[PBEsol] hafnium platinum silicide (HfPtSi) [F-43m]: m_h* (harmonic average over directions) = 0.437 m_e, arithmetic mean of the Voigt and Reuss shear moduli = 71.40 GPa, Young's modulus (Voigt–Reuss–Hill average) = 188.8 GPa, ΔE (vs. Pnma phase) = 122.2 meV atom⁻¹, VRH Poisson's ratio = 0.322